First-principles data

A neutral Zn-on-Te antisite (next to 2 Cd and 2 Mg) in Mg2CdZnTe4 (space group Pmm2) (32-atom cell, from the pure elements) was studied in WC (remark: doubtful: it includes the strain energy of another functional's geometry), where its energy of formation equals 3.5 eV.

Cs2AsPS6 (space group Imm2) was studied in MS1, where its hole effective mass (harmonic mean over directions) equals 2.004 mₑ and its mixing energy relative to CsPS3 and CsAsS3 in the Immm structure equals 1.092 meV/atom.

Pb at the In position (PbIn) in a sheet of ordered In0.5Ga0.5Te (1/9 substitution) was studied in HISS, where its theoretical maximum bandgap in the neighbourhood of the Fermi energy equals 1.025 eV, its theoretical energy of the lowest unoccupied state relative to the highest occupied state equals 0.609 eV, its total spin moment per cell equals 1 Bohr magnetons and its maximum spin magnetic moment on a single atom equals 0.191 Bohr magnetons.

Within PBEsol, a neutral La monovacancy (VLa) in LaRh2P2 (space group No. 129) (supercell of 40 atoms) (remark: doubtful: it relaxed to a cell whose proportions differ from the given one's by over 8%) is found to have a density of states within about 0.4 eV of the Fermi energy of 0.558 states/eV per atom.